{"formula": "(001)-oriented NaCl-type yttrium monoantimonide surface", "case": "film 15.3 angstroms in thickness", "xc": "PBEsol", "E_surf [J/m^2]": 0.64}